{"formula": "Zr2Pd2Au", "sg": "Cmcm", "case": "(001) surface, 9.7 Å film", "xc": "DFT (r2SCAN)", "surface energy γ [J m⁻²]": 1.53}